At the rev-vdW-DF2 level, atomic H on the Cu(110) surface (1.8 H atoms/nm², most stable site) shows a H vib. freq. (fixed host, min. of 3 modes) of 564 1/cm, a H vibrational frequency (second highest of three modes, frozen lattice) of 921 1/cm and a highest of three vibrational eigenfrequencies with only the H atom free to move of 1044 1/cm. At the r2SCAN-D4//ωB97X-D3(BJ) level, the vapor-phase elimination of atomic Cl from PCl2(NCO) to give PCl(NCO) (remark: not checked against measurements) shows a bond dissociation energy at 0 K of 3.24 eV. At the DFT-r2SCAN level, an O atom (bonded to 3 In and 1 Zn; 3.35 Å from the defect) at an O vacancy holding two H (charge +2; as one H on metal and a hydroxyl; the missing O was bonded to 3 In; nearest metals In at 2.1 Å, In at 2.5 Å, Zn at 2.8 Å, In at 2.9 Å and Zn at 3.4 Å) in amorphous In-Ga-Zn oxide (In:Ga:Zn = 4:2:3) (remark: not checked against measurements; a learned potential made the glass; without the cell's charged background, about 0.2 eV higher per unit of positive charge; with the core hole its sign may differ) shows an O 1s binding energy shift without final-state effects, relative to the O average in the defect-free film of -0.11 eV and an initial-state chemical shift of the O 1s XPS binding energy from the same atom's defect-free value of 0.25 eV. According to ωB97M-V/SMD//B3LYP-D4 with 12 explicit outer waters, the aqueous species In(C2H3N3)(H2O)5³⁺ (octahedral, singlet, ligand bound by 1 ring N, protonated at ring N; ligand, in any protonation state: 1,2,3-triazole) has a total IAO charge on the outer water molecules of 0.88 e. According to transition-state theory on r2SCAN+rVV10 (no better than guessing on published processes), the initial uptake of (2,4-dimethylpentadienyl)(ethylcyclopentadienyl)ruthenium after the inhibitor aniline (100 Pa; a layer with a one-molecule gap in each cell wherever it stays) on bare Ru(0001) versus methylated amorphous SiO2 (a model of SiOCH), with 2.8 Si-CH3 and 1.4 OH per nm² (precursor at 10 Pa) (remark: this method missed its lab check on sticking probabilities; first steps on ideal surfaces, not a film's selectivity; one patch of a glass that a learned potential made; the limits are for a further step that takes 1 s or no time; the slab may have a lower form; this approach missed its lab check on selectivity; uptake on Ru(0001) may be too high; uptake on SiOCH is rough) has a minimum log10 ratio of the uptake rate on Ru(0001) to that on SiOCH at 150 °C of 11.2 and an upper bound for the uptake rate on Ru(0001) relative to that on SiOCH, as log10, at 150 °C of 12.7. According to scalar-relativistic PBE0, an isolated pair of neutral B and Cs atoms (lowest electronic state found, relative to the separate atoms) (remark: not checked against measurements) has an interaction energy at a separation of 0.2 Å of 5257.7 eV, an interaction energy at a separation of 0.25 Å of 3273.2 eV, an interaction energy at a separation of 0.3 Å of 2161.2 eV, an interaction energy at a separation of 0.35 Å of 1508.2 eV, an interaction energy at a separation of 0.4 Å of 1097.5 eV and an interaction energy at a separation of 0.5 Å of 618.6 eV. According to r2SCAN+rVV10//rev-vdW-DF2, SiCl2F_ads → SiClF_ads + Cl_ads on silicon-terminated CoSi2(111) (remark: the same calculation in rev-vdW-DF2 missed its lab check) has a forward barrier Ea,fwd, referenced to the adsorbed reactant of 0.30 eV. At the ωB97M-V//r2SCAN+rVV10 level, the reaction C5H13O3Si* + H* → C5H14O3Si at a full inhibitor layer of trimethoxy(propyl)silane (bound by Si(nPr)(OMe)3 + H* → SiC5H13O2* + CH4O; 2.5 per nm²) on amorphous HfO2 with 6.7 OH per nm² (1.19 nm² cell) (remark: r2SCAN+rVV10 missed its lab check on layers' densities and losses; a higher saddle may lie on the way; one patch of a glass that a learned potential made) shows an activation energy (E_act) of 1.30 eV. At the PBEsol on rescaled r2SCAN geometries level, a free-standing 1.71 nm thick (0001) film of Ru (space group P63/mmc) (8 atomic layers, with 7.9 O atoms/nm² adsorbed in an ordered layer on the top face, 300 K, current along [1-100]) (remark: not checked against measurements) shows a ballistic conductance divided by width (Gb/W) of 28.7 G₀/nm, a Sharvin conductance per unit cross section GSh/A of 1.31 ×10¹⁵ S/m², a bulk-normalized ballistic conductance per area of 0.925, a conductivity normalised by its bulk value at the same constant τ of 0.669 and a ballistic conductance ratio G/G_clean (same crystallographic direction) of 0.859. According to r2SCAN+rVV10, a wurtzite AlN(0001) capacitor with short-circuited Ni(110) electrodes (monodomain ferroelectric 8 cation layers thick, fcc Ni constrained to its in-plane lattice, abrupt interfaces) (remark: not checked against measurements) has a zero-field Pz of the mid-film structure (layered hexagonal reference) of 133.4 μC cm⁻², an electric flux density D at mid-thickness of the film of 131.8 μC cm⁻², an out-of-plane strain at the film centre with respect to bulk constrained to the same in-plane lattice of -0.1 % and a mean out-of-plane polar cation–anion displacement δz in the bulk crystal of 0.59 angstrom. According to transition-state theory on r2SCAN-D4//PBE0-D3(BJ), the gas-phase reaction BH2(NEtMe) → BH3 + MeN=CHMe (remark: not checked against measurements; the saddle lies below the separated products) has a log10 of the high-pressure-limit rate constant in s⁻¹ at 200 °C of -8.6, a log10 of the high-pressure-limit rate constant in s⁻¹ at 300 °C of -4.8 and a log10 of the high-pressure-limit rate constant in s⁻¹ at 400 °C of -2.0. At the scalar-relativistic r2SCAN level, a free pair of neutral tellurium and iodine atoms (lowest-energy spin-unrestricted solution found) shows a twice the total spin projection (2S_z) at 1.5 Å of 1, a twice the total spin projection (2S_z) at 1.6 Å of 1, a twice the total spin projection (2S_z) at 1.8 Å of 1, a twice the total spin projection (2S_z) at 2 Å of 1, a twice the total spin projection (2S_z) at 2.2 Å of 1 and a twice the total spin projection (2S_z) at 2.4 Å of 1.